Calculated properties

a free-standing (001) film of 2 cation layers cut from non-polar orthorhombic (Pbcn) ZrO2, indexed on a 5.0 × 5.6 × 5.2 Å cell, bare
functional: LDA on r2SCAN+rVV10 geometries
remark: not checked against measurements; the Pbcn crystal isn't quite a minimum; the film left that phase as it relaxed, and what it became depends on the search
surface excess energy per unit area relative to the parent crystal, averaged over both sides: 1.393 J m-2
energy above the bulk monoclinic (P21/c) polymorph: 1425.9 meV per cation
absolute vacuum-level difference between the two surfaces: 0.00 eV

unsupported (101) nanosheet comprising 16 cationic layers of orthorhombic Pca21-HfO$_2$, polar axis c, bare, faces named by its polarization as cut
functional: r2SCAN+rVV10
remark: not checked against measurements; the film left that phase as it relaxed, and what it became depends on the search; the phase may yet survive in DFT; a lower form may have been missed
surface excess energy per unit area relative to the parent crystal, averaged over both sides: 2.455 J m-2
energy above the bulk monoclinic (P21/c) polymorph: 393.4 meV per cation
ΔE$_{vac}$ (P+ surface minus P− surface): -0.31 eV

a free-standing (001) film of 6 cation layers cut from polar orthorhombic (Pca21) Hf0.5Zr0.5O2, polar axis c, Hf and Zr in alternate planes, at -3% biaxial strain, bare, faces named by its polarization as cut
functional: LDA on r2SCAN+rVV10 geometries
remark: not checked against measurements; the film left that phase as it relaxed, and what it became depends on the search
slab excess energy over the equally strained bulk, divided by the combined area of both faces: 1.755 J m-2
energy relative to the unstrained bulk monoclinic (P21/c) phase: 541.2 meV per cation
ΔE$_{vac}$ (P+ surface minus P− surface): 0.00 eV

2-cation-layer rutile (P42/mnm) GeO$_2$(101) slab in vacuum, bare
functional: r2SCAN on r2SCAN+rVV10 geometries
remark: not checked against measurements; the film left that phase as it relaxed, and what it became depends on the search
surface excess energy per unit area relative to the parent crystal, averaged over both sides: 1.197 J m-2
relative energy E$_{rel}$ (bulk P42/mnm rutile = 0): 865.4 meV per cation
absolute vacuum-level difference between the two surfaces: 0.00 eV